DFT results

r²SCAN+rVV10 gives the band of the O-H stretch of OH bonded to Hf (one mode per cell) at the reacting site after the step (O)2HfCl2* + H2O → (O)2HfCl(OH)* + HCl (earlier: HfCl4 binds at O-H and loses Cl as HCl, then the grafted group loses Cl as HCl to another O-H) on OH-terminated amorphous SiO₂ (4.1 OH nm⁻²) (simulation cell of 1.5 nm²) (remark: such values missed their lab check in r2SCAN+rVV10; one small patch, and a learned potential made the glass; the product may have lower forms) a harmonic wavenumber of 3880 cm-1, an anharmonic wavenumber (Morse estimate) of 3695 cm-1 and a harmonic wavenumber with D in place of H of 2828 cm-1.